Simulation summary

Task: estimate the GGA-PBEsol result for ScPbIO6 (space group No. 149).
Answer: harmonic mean of the directional hole effective masses 0.636 m₀, polycrystalline shear modulus in the Voigt-Reuss-Hill approximation 37.29 GPa, Hill-averaged Young's modulus 98.61 GPa, elastic stiffness coefficient c11 188.0 GPa and elastic stiffness coefficient c12 107.0 GPa

Q: What does rVV10 give for C6H6S6 (space group No. 14) (+0.8% [010] uniaxial strain)?
A: The harmonic mean of the directional hole effective masses is 3.373 m₀, the ΔE vs. the undeformed cell is 0.101 meV per atom and the tension-positive uniaxial stress is 0.083 GPa.

Task: estimate the LDA result for HfMo2S8 (space group No. 164).
Answer: harmonic mean of the directional hole effective masses 0.663 m₀

Task: estimate the r²SCAN result for MgCu2TiTe4 (space group No. 82) (remark: doubtful).
Answer: harmonic mean of the directional hole effective masses 0.859 m₀

Q: What does GGA-PBEsol give for Tl2PdF3I (space group No. 38) (remark: doubtful)?
A: The harmonic mean of the directional hole effective masses is 1.008 m₀.

Task: estimate the MGGAC result for Br (space group No. 64) (remark: doubtful).
Answer: harmonic mean of the directional hole effective masses 2.272 m₀

Task: estimate the TM result for gamma-MgH2 (space group No. 60) (under uniaxial strain of +1.6% in the [010] direction, other dimensions fixed).
Answer: harmonic mean of the directional hole effective masses 1.209 m₀, ΔE vs. the undeformed cell 0.478 meV per atom and tension-positive uniaxial stress 1.351 GPa

Q: What does GGA-PBEsol give for NaBaPbNbO6 (space group No. 216) (remark: doubtful)?
A: The harmonic mean of the directional hole effective masses is 1.507 m₀.

Task: estimate the r²SCAN result for RhBO3 (space group No. 167).
Answer: harmonic mean of the directional hole effective masses 1.940 m₀, polycrystalline shear modulus in the Voigt-Reuss-Hill approximation 117.6 GPa, Hill-averaged Young's modulus 301.3 GPa, elastic stiffness coefficient c11 465.2 GPa and elastic stiffness coefficient c12 171.0 GPa

Q: What does SCAN give for Ca2GeO4 (space group Ama2) (on the lattice of Sr2GeO4) (remark: doubtful)?
A: The harmonic mean of the directional hole effective masses is 1.215 m₀.

Task: estimate the rev-vdW-DF2 result for C2HgN2 (space group No. 122) (remark: doubtful: it relaxed to a cell whose proportions differ from the given one's by over 8%).
Answer: harmonic mean of the directional hole effective masses 2.137 m₀

Task: estimate the r²SCAN result for CsMg2Hg2As3 (space group No. 47).
Answer: harmonic mean of the directional hole effective masses 0.225 m₀

Task: estimate the GGA-PBEsol result for LiAcFeH6 (space group No. 156) (under uniaxial strain of -1.5% in the [0001] direction, other dimensions fixed) (remark: doubtful).
Answer: harmonic mean of the directional hole effective masses 6.165 m₀

Q: What does EV93 give for SrBi2SnO6 (space group No. 146) (remark: doubtful)?
A: The harmonic mean of the directional hole effective masses is 7.400 m₀.

Task: estimate the GGA-PBEsol result for Li2Ta2Se3S (space group No. 156).
Answer: harmonic mean of the directional hole effective masses 0.697 m₀, polycrystalline shear modulus in the Voigt-Reuss-Hill approximation 55.66 GPa, Hill-averaged Young's modulus 135.7 GPa, elastic stiffness coefficient c11 181.1 GPa and elastic stiffness coefficient c12 44.30 GPa

Task: estimate the r²SCAN+D3(BJ) result for CI2Se4 (space group No. 33) (P = 4 GPa).
Answer: harmonic mean of the directional hole effective masses 1.462 m₀

Q: What does LDA give for YBr3 (space group No. 148)?
A: The harmonic mean of the directional hole effective masses is 0.791 m₀, the polycrystalline shear modulus in the Voigt-Reuss-Hill approximation is 7.23 GPa, the Hill-averaged Young's modulus is 18.59 GPa, the elastic stiffness coefficient c11 is 28.31 GPa and the elastic stiffness coefficient c12 is 14.25 GPa.

Task: estimate the r²SCAN+D3(BJ) result for C18H18Br2N2O2 (space group P-1) (at 2 GPa).
Answer: harmonic mean of the directional hole effective masses 1.965 m₀

Task: estimate the r²SCAN result for Ga2Al4P5As (space group No. 8) (biaxial ε∥ = +3%, (001) plane).
Answer: harmonic mean of the directional hole effective masses 0.305 m₀, ΔE vs. the undeformed cell 17.87 meV per atom and average of the two in-plane principal stresses (tension taken as positive) 4.511 GPa

Q: What does r²SCAN give for CuAl3As2S2 (space group P-4m2)?
A: The harmonic mean of the directional hole effective masses is 0.587 m₀, the polycrystalline shear modulus in the Voigt-Reuss-Hill approximation is 39.92 GPa, the Hill-averaged Young's modulus is 103.0 GPa, the elastic stiffness coefficient c11 is 151.3 GPa and the elastic stiffness coefficient c12 is 35.08 GPa.

Task: estimate the GGA-PBEsol result for Cs2CoSeSF (space group No. 8) (+2% [11-20] uniaxial strain) (remark: doubtful).
Answer: harmonic mean of the directional hole effective masses 3.034 m₀

Task: estimate the r²SCAN result for Mg4SnSiO8 (space group P3m1) (+1% uniaxial strain along [1-100]).
Answer: harmonic mean of the directional hole effective masses 3.606 m₀, ΔE vs. the undeformed cell 0.158 meV per atom and tension-positive uniaxial stress 0.527 GPa

Q: What does GGA-PBEsol give for lonsdaleite Si (strained +2.25% in shear between [11-20] and [0001]) (remark: doubtful: the gap is so narrow that the bands may be inverted)?
A: The harmonic mean of the directional hole effective masses is 0.263 m₀.
When unstrained Si (phase not stated) is measured, the hole mass is 0.16 m_e (lowest hole mass).

Task: estimate the GGA-PBEsol result for SrPbH2O2ClBr (space group No. 156) (+0.8% [11-20] uniaxial strain).
Answer: harmonic mean of the directional hole effective masses 1.807 m₀, ΔE vs. the undeformed cell 0.120 meV per atom and tension-positive uniaxial stress 0.329 GPa